* Al(acac)Cl<sub>2</sub>* on Al/Co-terminated CoAl(110), acac: acetylacetonate: rev-vdW-DF2 change in zero-point vibrational energy (ZPVE) upon adsorption -0.04 eV, q<sub>ads</sub> (Bader) -1.34 e, adsorbate-induced work function change, one adsorbate per 1.6 nm² -0.13 eV, largest harmonic frequency of the adsorbed species 3039 cm⁻¹
* AlH(CH<sub>3</sub>)Br on the γ-TiAl(110) surface terminated by Al: rev-vdW-DF2 (remark: some starts fell apart, so it may be short-lived) change in zero-point vibrational energy (ZPVE) upon adsorption 0.03 eV, q<sub>ads</sub> (Bader) -1.01 e, adsorbate-induced work function change, one adsorbate per 1.37 nm² 0.29 eV, largest harmonic frequency of the adsorbed species 3005 cm⁻¹
* PH<sub>3</sub>/Rh(211): rev-vdW-DF2 change in zero-point vibrational energy (ZPVE) upon adsorption 0.09 eV, q<sub>ads</sub> (Bader) 0.24 e, adsorbate-induced work function change, one adsorbate per 1.07 nm² -0.50 eV, largest harmonic frequency of the adsorbed species 2336 cm⁻¹
* CuI/Cu(111): rev-vdW-DF2 change in zero-point vibrational energy (ZPVE) upon adsorption 0.02 eV, q<sub>ads</sub> (Bader) -0.14 e, adsorbate-induced work function change, one adsorbate per 0.9 nm² -0.25 eV, largest harmonic frequency of the adsorbed species 175 cm⁻¹
* CH3CCH adsorbed on Hf/N-terminated HfN(100): rev-vdW-DF2 (remark: the program warned about an electronic state) change in zero-point vibrational energy (ZPVE) upon adsorption 0.02 eV, q<sub>ads</sub> (Bader) -1.13 e, adsorbate-induced work function change, one adsorbate per 1.03 nm² 0.65 eV, largest harmonic frequency of the adsorbed species 2932 cm⁻¹
* atomic F adsorbed on Si-terminated hexagonal MoSi2(10-11): rev-vdW-DF2 change in zero-point vibrational energy (ZPVE) upon adsorption 0.05 eV, q<sub>ads</sub> (Bader) -0.88 e, adsorbate-induced work function change, one adsorbate per 1.07 nm² 0.20 eV, largest harmonic frequency of the adsorbed species 592 cm⁻¹
* MoCl<sub>4</sub>/Mo(110): rev-vdW-DF2 (remark: some starts fell apart, so it may be short-lived) change in zero-point vibrational energy (ZPVE) upon adsorption 0.02 eV, q<sub>ads</sub> (Bader) -1.57 e, adsorbate-induced work function change, one adsorbate per 1.12 nm² -0.21 eV, largest harmonic frequency of the adsorbed species 299 cm⁻¹
* AlCl₃* on Al-terminated Al₃Ti(110): rev-vdW-DF2 change in zero-point vibrational energy (ZPVE) upon adsorption 0 eV, q<sub>ads</sub> (Bader) -1.22 e, adsorbate-induced work function change, one adsorbate per 1.4 nm² 0.57 eV, largest harmonic frequency of the adsorbed species 444 cm⁻¹